DFT results

Crystal; Symmetry; System; Method; Calculated band gap [eV]
SnPb₃O₄; #107; freestanding sheet, thickness of 2 layers; HSE03; 2.06